Simulation summary

compound; symmetry; case; theory; remark; result
Mg5ZnO6; C2/m; (100) surface, 4.5 Å film; PET-OMat-S+D3(BJ) (machine-learned potential); -; surface energy 2.69 J/m2
tungsten mononitride; P6_3mc; neutral B in an interstitial position, supercell of 36 atoms; DFT-PBE; -; largest shift of a host atom 1.181 Å
MgZnSe2; R-3m; -; PW91; -; "calculated widest gap near the Fermi level 0.330 eV; calculated gap between filled and empty levels 0.330 eV"
As2SeS2; -; two-dimensional crystal; DFT-HSE06; -; electron affinity 3.43 eV
Pt2GeSi; Pmn21; (100) surface, 5.4 Å film; DFT-PBEsol; -; "mean distance to the nearest neighbour 2.411 Å; distance between the film's outermost nuclei 3.766 Å; shortest distance between two atoms 2.371 Å"
C49 titanium disilicide; Cmcm; neutral B in an interstitial position, 30-atom supercell, Si-rich conditions; DFT-PBEsol; -; formation energy 2.42 eV
Ti2HgSn; Pmmm; (110) face, thickness t = 4.8 Å; DFT-PBEsol; -; surface energy 1.24 J/m2
cubic silver oxide; -; N replacing O, 1 in every 8 substituted; DFT-PBEsol; doubtful; substitution energy 2.64 eV
B2 AlIr; -; neutral Al antisite on the Ir site, supercell of 32 atoms; DFT-r2SCAN; doubtful; density of states within about 0.4 eV of the Fermi level 0.225 states/eV per atom
Cu2Sb-type manganese aluminum germanide; -; (100) face, thickness t = 9.6 Å; DFT (LDA); doubtful: it includes the strain energy of another functional's geometry; surface energy 1.83 J/m2
Lu3YO6; Pm; -; DFT-PBEsol; -; bulk modulus 159 GPa
Pt2Li3AgH4; C2; -; DFT-PBEsol; -; "density 8.562 g/cm³; mean distance to the nearest neighbour 1.830 Å; lattice constant a 4.385 Å; lattice constant b 10.57 Å; lattice constant c 4.385 Å; β of the conventional cell 94.02 °"
HfTiGa2As2; C2; (100) face, thickness t = 6.7 Å; DFT-PBEsol; -; work function 4.32 eV
Ba3SrS6; Imm2; -; PET-OMat-S+D3(BJ) (machine-learned potential); -; bulk modulus 39 GPa
Ru3Ga; P63/mmc; neutral Ga vacancy, 24-atom cell; DFT-PBEsol; -; "mean outward shift of the defect site's first shell of neighbours -0.060 Å; largest shift of a host atom 0.107 Å"
tantalum pentoxide; Pmmn; (100) face, thickness t = 5.8 Å; PET-OMAD-S+D3(BJ) (machine-learned potential); doubtful; surface energy 1.02 J/m2
Zn2PBr; R3m; two-dimensional crystal, 3 layers thick; PET-OMat-S+D3(BJ) (machine-learned potential); -; cleavage energy 0.31 J/m2
PtCoAl; I4mm; -; DFT-PBE; -; net magnetic moment 0.31 μB/atom
CuSnO2; P4mm; two-dimensional crystal, 3 layers thick; vdW-DF2; doubtful; density of states within about 0.2 eV of the Fermi level 0.325 states/eV per atom
GeSiO4; P2_1; (001) face, thickness t = 7.0 Å; PW91; -; ionization energy 7.99 eV
zinc tin arsenide; P3m1; (11-20) face, thickness t = 4.2 Å; DFT (LDA); -; electron affinity 4.08 eV
calcium magnesium silicide; Pnma; (010) face, thickness t = 4.4 Å; DFT-PBEsol; -; work function 2.79 eV
FeB-type hafnium monosilicide; -; (100) face, thickness t = 3.4 Å; DFT-PBEsol; -; "mean distance to the nearest neighbour 2.525 Å; distance between the film's outermost nuclei 1.926 Å; shortest distance between two atoms 2.459 Å"
AlSnN2Br; I-4m2; (100) surface, 7.4 Å film; DFT-PBEsol; -; calculated band gap 0.00 eV